DFT results

| compound | symmetry | case | theory | result | experiment |
|---|---|---|---|---|---|
| KBaBi4 | F-43m | - | r²SCAN | formation energy -0.5 eV/atom | - |
| NaCrAs | P4/nmm | - | GGA-PBE | mean atomic volume 19 Å^3/atom | - |
| NiCo2SiS4 | I-42m | - | r²SCAN | mean atomic volume 17 Å^3/atom | - |
| Tl3AsS3 | R3m | - | DD-RSH-CAM with spin-orbit coupling | calculated energy by which the lowest direct gap exceeds the band gap with the DD-RSH-CAM functional 0.00 eV | - |
| AuI | P42/ncm | - | r2SCAN+rVV10 | volumetric mass density 8.43 g/cm^3; energy of cohesion 2.66 eV/atom | density 8.25 g/cm³ (tetragonal), cohesive energy 501 kJ/mol (heats of formation) |
| Ca2Ir6B | Fm-3m | - | GGA-PBE | volumetric mass density 14.91 g/cm^3; decomposition energy ΔEd (compound minus competing phases) 224 meV/atom; energy of cohesion 6.22 eV/atom; density of states at the Fermi level 0.82 per eV per atom | - |
| FeNbV2O8 | Immm | - | r2SCAN+U | volumetric mass density 5.00 g/cm^3; decomposition energy ΔEd (compound minus competing phases) 37 meV/atom | - |
| Ni5Cu4Be3 | P4/mmm | - | r²SCAN | magnetic moment 0.0 Bohr magnetons per atom | - |
| CsFeF4 | I41/a | - | r2SCAN+U | largest atom-resolved magnetic moment 3.88 Bohr magnetons; saturation magnetization 0.00 T; E(lowest non-FM order) − E(FM) -1.1 meV per magnetic atom | - |
| Rb5BiCrO3 | P21/m | - | r²SCAN | magnetic moment 0.0 Bohr magnetons per atom | - |
| PaRh6As4 | P-6m2 | - | r²SCAN | formation energy -0.7 eV/atom | - |
| UCu5 | F-43m | - | GGA-PBE | mean atomic volume 15 Å^3/atom | - |
| Cs2CuAuSe6 | C2 | - | HSE | calculated Eg (direct) 1.59 eV | - |
| TiVB4 | P6/mmm | - | r²SCAN | mean atomic volume 8 Å^3/atom | - |
| BaB2C2 | I4/mcm | no spin | r²SCAN | mean atomic volume 13 Å^3/atom | - |
| Al2SiCN2 | P3m1 | - | r²SCAN | magnetic moment 0.0 Bohr magnetons per atom | - |